Calculated properties

CGe$_3$Pb$_4$ (space group P$\bar{4}$m2), (001) in-plane biaxial strain of +3%, no out-of-plane cell relaxation; HSEsol; density of states within about 0.2 eV of the Fermi energy 0.234 states/eV per atom; energy relative to the unstrained structure 17.73 meV/atom; ⟨σ$_∥$⟩ (tension positive) 3.216 GPa
hexagonal close-packed Sr; TPSS; density of states within about 0.2 eV of the Fermi energy 1.445 states/eV per atom; mean Fermi velocity ⟨v$_F$⟩ 2.683 10⁵ m/s